First-principles data

Crystal & Symmetry & System & Functional & Result \\
\hline
rhombohedral Na₂TaNbO₆ (sodium tantalum niobium oxide) & R3 & (0001) plane strained biaxially by +2% & SevenNet-l3i5 (machine-learned potential) & energy difference ΔE with respect to the unstrained lattice 8.949 meV per atom; average of the two in-plane principal stresses (tension taken as positive) 5.270 GPa \\
rhombohedral Ba₂OTe & R3̄m & (112̄0) plane strained biaxially by +0.75% & SevenNet-0 (machine-learned potential) & energy difference ΔE with respect to the unstrained lattice -0.038 meV per atom; average of the two in-plane principal stresses (tension taken as positive) -0.025 GPa \\
Sb₂SeTe₂ & - & sheet, in-plane ε_xx = ε_yy = -3% & PET-OMat-S (machine-learned potential) & energy difference ΔE with respect to the unstrained lattice 12.03 meV per atom; average in-plane stress (tensile positive) -2.024 N/m \\
monoclinic In₂AlPSb₂ & Cm & (001) plane strained biaxially by +1.6% & GGA-PBE & energy difference ΔE with respect to the unstrained lattice 3.731 meV per atom; average of the two in-plane principal stresses (tension taken as positive) 1.214 GPa \\
RbSn2PCl6 & P4/mmm & -2.4% biaxial strain in the (100) plane & MACE-MPA-0 (machine-learned potential) & energy difference ΔE with respect to the unstrained lattice 7.633 meV per atom; average of the two in-plane principal stresses (tension taken as positive) -1.649 GPa \\
rhombohedral GaAlO₃ (gallium aluminum oxide) & R3c & -3% [0001] uniaxial strain & revPBE+D3 & energy difference ΔE with respect to the unstrained lattice 9.005 meV per atom; uniaxial tensile stress (negative in compression) -10.37 GPa \\
tetragonal Ti₂TaNbRu₄ intermetallic & P4/mmm & +2% [110] uniaxial strain & PET-OMAD-S (machine-learned potential) & energy difference ΔE with respect to the unstrained lattice 2.467 meV per atom; uniaxial tensile stress (negative in compression) 2.654 GPa \\
monoclinic BiSbSeTe₂ & Cm & (001) plane strained biaxially by +1.5% & PBE+D3(BJ) & energy difference ΔE with respect to the unstrained lattice 2.331 meV per atom; average of the two in-plane principal stresses (tension taken as positive) 0.844 GPa \\
HfTiSi4 & Amm2 & -1.2% uniaxial strain along [100] & PET-OMat-S (machine-learned potential) & energy difference ΔE with respect to the unstrained lattice 1.469 meV per atom; uniaxial tensile stress (negative in compression) -2.517 GPa \\
MgCd3S4 & Amm2 & -1.5% uniaxial strain along [001] & PET-OMat-S (machine-learned potential) & energy difference ΔE with respect to the unstrained lattice 0.493 meV per atom; uniaxial tensile stress (negative in compression) -0.411 GPa \\
rhombohedral In₂Ga₃As₅ (indium gallium arsenide) & R3m & (0001) plane strained biaxially by +1.5% & GGA-PBEsol & energy difference ΔE with respect to the unstrained lattice 4.450 meV per atom; average of the two in-plane principal stresses (tension taken as positive) 1.861 GPa \\
rhombohedral Pb₅S₃Se₂ & R3̄m & (0001) plane strained biaxially by +4.5% & RPBE & energy difference ΔE with respect to the unstrained lattice 25.21 meV per atom; average of the two in-plane principal stresses (tension taken as positive) 2.971 GPa \\